| Compound | Space group | Case | Theory | Calculated minimum direct energy gap [eV] |
|---|---|---|---|---|
| Sc₂InAlN₄ | P4mm | under biaxial strain of +2.25% in the (001) plane | PBEsol | 0.379 |
| K₃H₂Br | P3̄m1 | - | HSE06 | 4.843 |
| BeAg₂GeTe₃Se | P1 | under biaxial strain of -1.5% in the (001) plane | DD-RSH-CAM | 1.428 |
| LuFCl₂ | C2/c | - | SCAN | 5.440 |